{"formula": "gaseous RhCp(CO)(N2)", "case": "name: carbonyl(cyclopentadienyl)(dinitrogen)rhodium", "xc": "ωB97M-V//ωB97X-D3(BJ)", "Rh 4d share of the extra electron's orbital in the fragmented anion [%]": 62, "C 2p share of the extra electron's orbital in the fragmented anion [%]": 32, "O 2p share of the extra electron's orbital in the fragmented anion [%]": 4, "root-mean-square radius of the extra electron's orbital in the fragmented anion [Å]": 1.8}